Computed values

Task: estimate the ωB97M-V//r²SCAN+rVV10 result for Ge2H6 adsorbed on methylated amorphous SiO₂ as a model for SiOCH, with 2.8 Si–CH₃ nm⁻² and 1.4 OH nm⁻² (A = 1.45 nm² per cell) (remark: not checked against measurements; one patch of a glass that a learned potential made; the slab may have a lower form).
Answer: molecular adsorption energy (negative if bound) -0.49 eV